First-principles data

SnS-type monolayer of SnSiTe2 (Si and Te above, Sn and Te below), in a form with no polar shift, on its own relaxed lattice / GGA-PBEsol (remark: not checked against measurements) / energy relative to the polar form 53.23 meV per 4-atom cell
reaction H2* → 2 H* on Ru/Si-terminated CsCl-type RuSi(110) precovered with 6.2 P per nm², 0.97 nm² cell / optB88-vdW//rev-vdW-DF2 (remark: the same calculation in rev-vdW-DF2 missed its lab check on clean surfaces' barriers; it binds differently on the clean surface) / energy of the transition state less that on the clean surface, both relative to the gas 0.81 eV
MgO (Fm-3m), B on Mg's site next to B on Mg's site, charge 0, atom: B with 3 O at 1.49 to 1.62 Å, 1 B at 1.61 Å and 3 Mg at 2.47 to 2.51 Å, part of the defect / r²SCAN (remark: leaves out electrons in basins with no nucleus) / Bader charge of B (ground state) 1.73 e
(0001)-oriented β-Si3N4 with 6.0 NH2 and 6.0 NH surface species per nm², gain peak (mostly the Mo-N stretch of N bonded to C and Mo) in the infrared difference spectrum (after less before, reacting groups only, field normal to the surface, 20 cm-1 line width) of the step N-H* + Mo(NtBu)2(NMe2)2 → N-Mo(NtBu)2(NMe2)* + HNMe2, 1.5 nm² cell / r2SCAN+rVV10 (remark: not checked against measurements; the product may have lower forms) / infrared intensity gained (per cell, as that of one line of the same height) 33 km/mol
single aluminum adatom at the B-type step edge, with its triangular microfacet, on iridium (111) / transition-state theory on RPBE with r2SCAN+rVV10's prefactor (remark: the same calculation in r2SCAN+rVV10 missed its lab check on barriers; the prefactor is assumed, and may be tenfold off) / rate per path of descending the step by exchange (25 °C) 34 s⁻¹ / rate per path of descending the step by exchange (100 °C) 5900 s⁻¹ / rate per path of descending the step by exchange (250 °C) 2.1e+06 s⁻¹ / rate per path of descending the step by exchange (400 °C) 5.5e+07 s⁻¹
amorphous In-Ga-Zn oxide (In:Ga:Zn = 1:1:2), Zn atom (bonded to 4 O; 2.40 Å from the defect) at interstitial H (charge +1; as a hydroxyl; nearest metals Zn at 2.4 Å, Zn at 2.4 Å, Zn at 2.5 Å, In at 2.7 Å and Zn at 2.8 Å) / r²SCAN (remark: not checked against measurements; a learned potential made the glass; includes a lasting rearrangement of the glass; without the cell's charged background, about 0.2 eV higher per unit of positive charge; with the core hole its sign may differ) / initial-state Zn 1s binding-energy shift (relative to its element's mean in the defect-free film) -0.04 eV / initial-state Zn 1s binding-energy shift (relative to the same atom without the defect) 0.08 eV
a 5-atom Re cluster on bare WC(0001), ending in W, lowest form found, unreacted with the surface / GGA-PBEsol (remark: the same calculation in r2SCAN+rVV10 missed its lab check) / binding energy per atom against isolated adatoms (positive if bound) 0.49 eV / energy to detach one atom as an isolated adatom 0.81 eV / energy per atom relative to the bulk metal 1.22 eV / binding energy per atom against free atoms (positive if bound) 7.56 eV / energy to split into adsorbed clusters of 3 and 2 atoms 1.82 eV
wurtzite-structure ZnS with 4.17% of its cation sites occupied by Cd, stress-free, one quasi-random Zn46Cd2S48 cell, uniform polarization reversal through the layered hexagonal structure / GGA-PBEsol (remark: the same calculation in r2SCAN+rVV10 missed its lab check; real films switch at far lower fields) / intrinsic coercive field from the path's steepest slope (forward) 38.3 MV/cm / intrinsic coercive field from the path's steepest slope (backward) 38.6 MV/cm
ordered Hf0.5Zr0.5O2 (Pc), Sr–Mg defect pair (SrHf–MgHf), polar orthorhombic phase, Hf and Zr in alternate (001) planes, charge 0, atom: Mg with 7 O at 1.99 to 2.49 Å, part of the defect / r2SCAN ΔSCF (remark: such values missed their lab check, which had only other elements; the frozen core may make Mg's shifts 10 to 20% too large) / core-level Mg 2p binding-energy shift (relative to Mg on Hf's site at charge -2) 0.19 eV / initial-state part of the Mg 2p shift (relative to Mg on Hf's site at charge -2) 0.24 eV / final-state (screening) part of the Mg 2p shift (relative to Mg on Hf's site at charge -2) -0.05 eV
wurtzite GaN (P63mc), Ir on Ga's site, charge +2, atom: Ir with 4 N at 1.93 to 1.98 Å, part of the defect / HSE06 ΔSCF on r2SCAN geometries (remark: such values missed their lab check, which had only other elements; the frozen core may make Ir's shifts too large) / core-level Ir 4f binding-energy shift (relative to interstitial Ir at charge +1) 3.26 eV
Si nitride Si-N bond cleavage by OH⁻ (Si(OH)3-NH2 cluster, aqueous phase), 6 further explicit waters, etchant at 1 mol/L, associative path / ωB97M-V/C-PCM//B3LYP-D4 (remark: this method missed its lab check) / Gibbs energy of the reactant complex relative to the separated reactants (25 °C) -14.3 kJ/mol / Gibbs energy of the first transition state relative to the separated reactants (Si-O forms and 2 H transfers, 25 °C) 42.2 kJ/mol / Gibbs energy of the intermediate relative to the separated reactants (adduct, 25 °C) -0.1 kJ/mol / Gibbs energy of the second transition state relative to the separated reactants (Si-N breaks, 25 °C) -0.6 kJ/mol / Gibbs energy of the product complex relative to the separated reactants (25 °C) -56.9 kJ/mol
4H-SiC (P6_3mc), interstitial Ir atom (Ir_i), 4H polytype, charge +3, atom: C with 4 Si at 1.92 to 2.02 Å and 1 Ir at 2.21 Å, 2.2 Å from the defect / r²SCAN / Bader charge of C (ground state) -2.35 e / change in the Bader charge of C (from the perfect crystal) 0.38 e
polar orthorhombic (Pca21) Hf0.25Zr0.75O2 with Sc on 12.5% of the cation sites and compensating vacancies on 3.12% of the O sites, stress-free, one quasi-random Zr21Hf7Sc4O62 cell, single domain, axis 1 the long one and 3 along the polarization as counted from fluorite / LDA (remark: not checked against measurements; the polar phase is strongly distorted; functionals disagree widely) / piezoelectric constant e33 0.01 C/m²
bare monoclinic HfO2(001), etch step CF3I(g) → CF3 (on 1 O) + I (on 2 Hf), with the surface's O-Hf and Hf-O formed, and O-Hf and Hf-O parted (CF3I breaking its C-I bond), 1.06 nm² cell / r2SCAN+rVV10 (remark: not checked against measurements; the surface is metastable, as it has a lower form) / adsorption energy before reaction (negative if bound) -0.79 eV / reaction energy (from the separated reactants to the product) -3.17 eV
amorphous Ga-Zn-O with Ga:Zn = 1:5, Zn atom (bonded to 4 O; 3.52 Å from the defect) at an O vacancy (charge 0; the missing O was bonded to 4 Zn; nearest metals Zn at 1.3 Å, Zn at 1.7 Å, Zn at 1.8 Å, Zn at 2.9 Å and Zn at 3.5 Å) / HSE06 on r2SCAN geometries (remark: such values missed their lab check; a learned potential made the glass; the sign means little, as η is near 1) / quadrupole coupling C_Q of ⁶⁷Zn -12.7 MHz
gaseous Ga(O)H, name: hydridooxogallium / binary-encounter-Bethe (BEB) theory on G0W0 levels//ωB97X-D3(BJ) (remark: this method missed its lab check) / peak total electron-impact ionization cross section 5.56 Å²